With r2SCAN molecular dynamics, we obtain for the recoil ejection of HfBr from the surface of reconstructed bare m-HfO2 (001), with O swapped for 2 Br at 0.9 nm⁻² (single trajectory, E_recoil = 20.49 eV, HfBr with its bridging ligands kicked collectively along the outward normal, 5 Hf–O + 2 Br–Hf bonds to the surface, Hf depth 1.92 Å below the top atom, cell area 1.06 nm², 0 K, leaving fragment = kicked atoms + ligands still attached − any lost) a restoring (binding) force on the ejecting fragment at 115.91 fs of 4.38 eV/Å, a restoring (binding) force on the ejecting fragment at 140.32 fs of -0.57 eV/Å, a restoring (binding) force on the ejecting fragment at 167.04 fs of 2.06 eV/Å, a restoring (binding) force on the ejecting fragment at 197.45 fs of 4.02 eV/Å, a restoring (binding) force on the ejecting fragment at 236.13 fs of 2.01 eV/Å and a restoring (binding) force on the ejecting fragment at 278.13 fs of 1.17 eV/Å.
Calculations on the recoil ejection of AlF2 from the surface of HF-modified (5.4 nm⁻²) reconstructed a-Al2O3 surface with OH (AlF2 given 10.2 eV along the outward surface normal as one unit, bound by 2 Al-O and 1 Al-F bonds, Al 1.29 Å beneath the top atom, 1.11 nm² cell, T = 0 K, one MD run, leaving fragment counted as the kicked atoms and any ligands that stayed on them, without those that detached) with r2SCAN molecular dynamics (remark: may be off, as the trajectory didn't conserve energy well; a learned potential made the glass) yield a restoring (binding) force on the ejecting fragment at 135.04 fs of -0.33 eV/Å, a restoring (binding) force on the ejecting fragment at 165.04 fs of -1.31 eV/Å, a restoring (binding) force on the ejecting fragment at 189.19 fs of 2.01 eV/Å, a restoring (binding) force on the ejecting fragment at 221.09 fs of 0.21 eV/Å and a restoring (binding) force on the ejecting fragment at 269.17 fs of -0.07 eV/Å.
Calculations on the recoil ejection of Zr from the surface of monoclinic ZrO2(001), bare and reconstructed (kick along the outward normal to the Zr atom, which has 5 Zr-O bonds to the surface and lies 0.92 Å below the highest atom, 1.07 nm² cell at 0 K, one trajectory after a recoil of 12.57 eV, the departing fragment being the kicked atoms with any ligands that hung on them, less any that have broken away) with r2SCAN molecular dynamics (remark: may be off, as the trajectory didn't conserve energy well) yield a restoring (binding) force on the ejecting fragment at 10.17 fs of 5.10 eV/Å, a restoring (binding) force on the ejecting fragment at 22.06 fs of 4.51 eV/Å, a restoring (binding) force on the ejecting fragment at 35.79 fs of 3.58 eV/Å, a restoring (binding) force on the ejecting fragment at 48.92 fs of 1.54 eV/Å, a restoring (binding) force on the ejecting fragment at 66.3 fs of 4.57 eV/Å and a restoring (binding) force on the ejecting fragment at 86.32 fs of -1.15 eV/Å.
Calculations on the recoil ejection of Si from the surface of reconstructed clean β-Si3N4(0001) (kick 50° from the outward normal at a random open azimuth to the Si atom, which has 3 Si-N bonds to the surface and lies 0.66 Å below the highest atom, 1.50 nm² cell at 0 K, one trajectory after a recoil of 22.33 eV, the departing fragment being the kicked atoms with any ligands that hung on them, less any that have broken away) with r2SCAN molecular dynamics yield a restoring (binding) force on the ejecting fragment at 60.52 fs of -5.91 eV/Å, a restoring (binding) force on the ejecting fragment at 71.24 fs of 6.03 eV/Å and a restoring (binding) force on the ejecting fragment at 99.06 fs of -1.56 eV/Å.
Calculations on the recoil ejection of GaCl from the surface of GaN(0001) with three Cl for every four top Ga atoms (outward-normal kick to the whole GaCl group incl. shared ligands, 3 Ga-N, 1 Ga-Cl and 1 Cl-Ga bonds to the surface, Ga 2.12 Å below the highest atom, 1.05 nm² cell, 0 K, one trajectory, 8.724 eV recoil, departing fragment = kicked atoms plus ligands that stayed on them, minus any that broke away) with r2SCAN molecular dynamics (remark: may be off, as the trajectory didn't conserve energy well) yield a restoring (binding) force on the ejecting fragment at 201.44 fs of -0.09 eV/Å, a restoring (binding) force on the ejecting fragment at 274.42 fs of 0.92 eV/Å, a restoring (binding) force on the ejecting fragment at 395.12 fs of -0.57 eV/Å and a restoring (binding) force on the ejecting fragment at 456.87 fs of -0.48 eV/Å.
Calculations on the recoil ejection of SO2 from the surface of monolayer of MoS2, then modified (S replaced by 2 O: 5.7 per nm²) (single-trajectory MD, 1.678 eV recoil of the whole SO2 group along the outward surface normal, 2 S-O bonds to the surface, S 0.71 Å below the highest atom, 1.40 nm² cell, 0 K, departing fragment including ligands taken along by the kicked atoms and excluding any that broke off) with r2SCAN molecular dynamics (remark: may be off, as the trajectory didn't conserve energy well) yield a restoring (binding) force on the ejecting fragment at 596.02 fs of 1.36 eV/Å.